First-principles data

GeNiS7Sm3 (space group P63, #173) | DFT-PBE | formation energy -1.70 eV per atom